Calculated properties

At the r²SCAN level, Si substituting for Ti at the asymmetric 82° grain boundary (-1 3 -2)/(-1 0 1) in C54 TiSi2 (lowest arrangement found, 4.97 antisite atoms per nm², with a the shortest axis and c the longest) (remark: not checked against measurements) shows a mean energy change per antisite atom on segregation from a substitutional site in bulk TiSi2 (negative if bound) of -1.92 eV.